At the r²SCAN level, orthorhombic palladium diselenide (PdSe₂) in Pbcn, orthorhombic shows an unscreened plasma energy of the conduction electrons of 2.63 eV, a smallest principal Drude plasma energy ħω_p of 2.52 eV, an energy of the lowest-lying plasmon of 19.31 eV, a localized surface plasmon resonance quality factor −ε1/ε2 at 633 nm of 0.25, a solar energy absorption of an opaque layer of 42 % and a T_vis of a 10 nm film of 36 %.

At the r²SCAN level, tetragonal Ti₂FeNi in P4/mmm, tetragonal shows an unscreened plasma energy of the conduction electrons of 5.26 eV, an energy of the lowest-lying plasmon of 15.41 eV, a solar energy absorption of an opaque layer of 43 %, a T_vis of a 10 nm film of 24 %, a hyperbolic spectral bandwidth Δ(ħω) of 0.00 eV and an average interband ε₂ between 800 and 2500 nm of 24.

At the r²SCAN level, rhombohedral BaPdAuZn in R3m, rhombohedral shows an unscreened plasma energy of the conduction electrons of 4.27 eV, a smallest principal Drude plasma energy ħω_p of 2.35 eV, an energy of the lowest-lying plasmon of 7.86 eV, a localized surface plasmon resonance quality factor −ε1/ε2 at 633 nm of 0.77, a solar energy absorption of an opaque layer of 39 % and a T_vis of a 10 nm film of 45 %.

According to r²SCAN, orthorhombic Zr₆Ru₅Pd in Immm, orthorhombic has an unscreened plasma energy of the conduction electrons of 3.60 eV, a smallest principal Drude plasma energy ħω_p of 3.49 eV, an energy of the lowest-lying plasmon of 11.66 eV, a solar energy absorption of an opaque layer of 43 %, a T_vis of a 10 nm film of 27 % and a hyperbolic spectral bandwidth Δ(ħω) of 0.00 eV.

According to r²SCAN, cubic ScMgIr₄ in F-43m, cubic has an unscreened plasma energy of the conduction electrons of 3.63 eV, an energy of the lowest-lying plasmon of 15.71 eV, a solar energy absorption of an opaque layer of 32 %, a T_vis of a 10 nm film of 9 % and an average interband ε₂ between 800 and 2500 nm of 63.

According to r²SCAN, hexagonal Nb₂Fe₃Cu in P6₃/mmc, hexagonal has an unscreened plasma energy of the conduction electrons of 2.50 eV, a smallest principal Drude plasma energy ħω_p of 2.08 eV, an energy of the lowest-lying plasmon of 18.77 eV, a localized surface plasmon resonance quality factor −ε1/ε2 at 633 nm of 0.16, a solar energy absorption of an opaque layer of 35 % and a T_vis of a 10 nm film of 15 %.

At the r2SCAN+rVV10 level, tetragonal ScBi₂ in I4/mmm, tetragonal shows an unscreened plasma energy of the conduction electrons of 4.37 eV, a smallest principal Drude plasma energy ħω_p of 3.72 eV, an energy of the lowest-lying plasmon of 15.49 eV, a localized surface plasmon resonance quality factor −ε1/ε2 at 633 nm of 0.26, a solar energy absorption of an opaque layer of 38 % and a T_vis of a 10 nm film of 22 %.

At the r2SCAN+rVV10 level, rhombohedral NaSn₂As₂ in R-3m, rhombohedral shows an unscreened plasma energy of the conduction electrons of 2.74 eV, a smallest principal Drude plasma energy ħω_p of 1.96 eV, an energy of the lowest-lying plasmon of 0.64 eV, an onset of interband transitions of 0.82 eV, a width of the transparent region above the plasmon frequency of 0.18 eV and a solar energy absorption of an opaque layer of 59 %.

At the r²SCAN level, monoclinic BaGaAl in Cm, monoclinic shows an unscreened plasma energy of the conduction electrons of 3.15 eV, a smallest principal Drude plasma energy ħω_p of 2.20 eV, an energy of the lowest-lying plasmon of 10.85 eV, a solar energy absorption of an opaque layer of 50 %, a T_vis of a 10 nm film of 27 % and a hyperbolic spectral bandwidth Δ(ħω) of 0.00 eV.

According to r²SCAN, monoclinic Mg₃Ni₄Ga₂ in C2/m, monoclinic has an unscreened plasma energy of the conduction electrons of 5.07 eV, a smallest principal Drude plasma energy ħω_p of 3.77 eV, an energy of the lowest-lying plasmon of 14.01 eV, a localized surface plasmon resonance quality factor −ε1/ε2 at 633 nm of 0.51, a solar energy absorption of an opaque layer of 37 % and a T_vis of a 10 nm film of 35 %.

According to r²SCAN, tetragonal Mg₂Ir₂Zn in P4/mbm, tetragonal has an unscreened plasma energy of the conduction electrons of 3.81 eV, a smallest principal Drude plasma energy ħω_p of 2.79 eV, an energy of the lowest-lying plasmon of 14.66 eV, a solar energy absorption of an opaque layer of 47 %, a T_vis of a 10 nm film of 21 % and a hyperbolic spectral bandwidth Δ(ħω) of 0.45 eV.

At the r²SCAN level, tetragonal SrNi₂Ga₂ in I4/mmm, tetragonal shows an unscreened plasma energy of the conduction electrons of 5.29 eV, a smallest principal Drude plasma energy ħω_p of 4.74 eV, an energy of the lowest-lying plasmon of 13.16 eV, a localized surface plasmon resonance quality factor −ε1/ε2 at 633 nm of 0.51, a solar energy absorption of an opaque layer of 39 % and a T_vis of a 10 nm film of 39 %.